First-principles data

Sn2GeSeTe2 (space group P3m1) by DFT (LDA) → calculated widest gap near the Fermi level 0.282 eV, calculated gap between filled and empty levels 0.282 eV
GeS2Sb2Te2 (space group No. 160), point defect Mg_Sb (next to 3 S and 3 Te), site fraction 1/8 by PET-OMat-S (machine-learned potential) (remark: doubtful: it includes the strain energy of another functional's geometry) → substitution energy -2.02 eV
MgZnO2 (space group P4/mmm) by DFT-r2SCAN → highest zone-centre vibration of the computed cell 515.2 cm⁻¹, energy of mixing from ZnO and MgO in the Fm-3m structure -4.585 meV/atom
Nb3Re2Sc (space group No. 44) by PET-OMAD-S (machine-learned potential) → bulk modulus 188 GPa
Co2Si3Ti3 (space group No. 63) by SevenNet-l3i5 (machine-learned potential) → volume 13.6 Å³/atom
CdO3Zn2 (space group No. 36), neutral point defect V_Cd, periodic cell with 24 atoms by DFT (LDA) (remark: doubtful: the moment doesn't fit the electron count, so bands are partly filled on this k-mesh) → net spin moment of the cell 1.754 μB, largest spin moment on one atom 0.431 μB
Al2CTe(11-20) (space group No. 160), slab thickness = 3.6 Å by WC (remark: doubtful: it includes the strain energy of another functional's geometry) → surface energy 0.61 J/m2
B2K3Na3S6 (space group No. 2), neutral point defect V_S (site 2 of 3), periodic cell with 28 atoms by DFT-HSE06 → calculated gap between filled and empty levels 1.780 eV
Sb4Se3Te3 (space group No. 1), neutral point defect Te_Sb (site 3 of 4), periodic cell with 30 atoms by DFT-PBE → mean outward shift of the defect site's first shell of neighbours 0.026 Å, largest shift of a host atom 0.195 Å
Li4SrSe2I2 (space group P4/mmm), Cl substituting for I (4-fold site), 1 in 8 by PBE+D3(BJ) → calculated widest gap near the Fermi level 2.462 eV, calculated gap between filled and empty levels 2.462 eV
AuCu3Sn4 (space group No. 12), point defect Cd_Au, site fraction 1/4 by DFT-PBE → substitution energy 0.88 eV
AlGa3In2P6 (space group No. 8) by DFT-r2SCAN → calculated widest gap near the Fermi level 1.586 eV, calculated gap between filled and empty levels 1.586 eV
AlIn2PSb2(0 1 0) (space group No. 44), slab thickness = 4.4 Å by DFT-PBE (remark: doubtful: it includes the strain energy of another functional's geometry) → surface energy 0.37 J/m2
Co3RuSi4 (space group No. 146) by LAK → largest spin moment on one atom 1.028 μB
CoFe(0 1 0) (space group No. 67), slab thickness = 7.9 Å by DFT-PBEsol → magnetic moment 2.18 μB/atom
WC-type NNb(11-20) (space group No. 187), slab thickness = 8.9 Å by DFT-PBE → surface energy 2.85 J/m2
GeLi2PbS4 (space group No. 121) by HSE06@PBE → calculated smallest direct gap 3.083 eV
AgInS2(11-20) (space group No. 156), slab thickness = 8.2 Å by PET-OMat-S (machine-learned potential) → surface energy 0.16 J/m2
Ge2S5Sc2 (space group No. 164) by DFT (LDA) → shear modulus (Hill average) 30.66 GPa, Young's modulus (Hill average) 77.40 GPa, elastic constant C11 128.9 GPa, elastic constant C12 34.77 GPa, elastic constant C13 25.89 GPa, elastic constant C33 75.86 GPa
AgAu3CuSn3 (space group No. 6), neutral point defect V_Au (site 3 of 3), supercell size: 32 atoms, reference: pure elements by DFT-PBEsol (remark: doubtful: it includes the strain energy of another functional's geometry) → formation energy 1.01 eV
ZrMo2O8 (space group P-3m1), sheet, 1 layer by PBE+D3(BJ) → cleavage energy 0.45 J/m2
β-Ge3N4 (space group P63/m) by DFT (LDA) → calculated widest gap near the Fermi level 2.023 eV, calculated gap between filled and empty levels 2.023 eV
GePd6Si2 (space group No. 143), neutral point defect V_Si (site 2 of 2), supercell size: 27 atoms, reference: pure elements by PET-MAD-S 1.6 (machine-learned potential) → formation energy 2.30 eV
CLi2P2 (space group No. 69) by DFT-PBEsol → calculated band gap 0.90 eV
Au2Ga2In (space group No. 194) by DFT-PBEsol → volume 19.9 Å³/atom
Bi4Cl3IS4 (space group No. 6) by GLLB-SC → electron effective mass 0.51 m_e
Sc2CN (space group P4/mmm), (110) surface, 11.5 Å film by DFT-PBE → work function 4.13 eV
Al2GaInP4(0 1 0) (space group No. 8), slab thickness = 9.8 Å by DFT-r2SCAN → calculated band gap 1.33 eV
GeO4Si(1 1 0) (space group No. 20), slab thickness = 5.1 Å by HSE06@PBE → calculated smallest direct gap 6.043 eV
GeN8Si3Sn2 (space group No. 6) by DFT-PBEsol → mean distance from Si to its 4 nearest neighbours 1.759 Å, mean distance from Sn to its 4 nearest neighbours 2.018 Å
AlCu(0 0 1) (space group No. 59), slab thickness = 15.5 Å by EAM (force field) → surface energy 1.19 J/m2
Si4VW(0 1 0) (space group No. 65), slab thickness = 7.8 Å by DFT-r2SCAN → surface energy 2.41 J/m2